Simulation summary

PBEsol run on C14 ZrMn₂ in #194 finished: net moment = 0.32 μB per atom
r²SCAN run on Fe₂Co₄Ni, (100) thin film, about 10 Å thick (on the ordered crystal's own axes), with Ir for the outermost Co finished: net moment = 1.75 μB per atom
r²SCAN run on Ta₂VCo₆Ni₃ in #160 (remark: doubtful) finished: net moment = 0.26 μB per atom
WC run on CoFe in #166, (112̄0) surface plane, 7.5 Å film finished: net moment = 2.12 μB per atom